Computed values

La₂O₃(0001) (hexagonal), starting from the bare surface, with 3.3 O per square nanometre exchanged for 2 F apiece, 1.20 nm² cell; r2SCAN+rVV10 (remark: a rebuilt layer, which a real surface needn't reach; from a provisional projection); average ICOHP of the F-La bonds for added F coordinated to 3 La: -2.41 eV; average F–La ICOBI of added F atoms coordinated to 3 La: 0.27